Simulation summary

- (11-20)-oriented Ti3WRu4 surface (No. 166), thickness t = 10.8 Å: DFT (PBEsol) work function 4.7 eV
- (100)-oriented HfZr5N5 surface (No. 12), thickness t = 9.6 Å: r2SCAN+SOC work function 3.0 eV